Crystal	Symmetry	System	Method	Remark	Computed lowest direct bandgap [eV]
Mo4SSeTe6	P3m1, #156	+0.8% biaxial strain in the (0001) plane	r²SCAN+rVV10	doubtful: the gap is so narrow that the bands may be crossed or inverted	0.310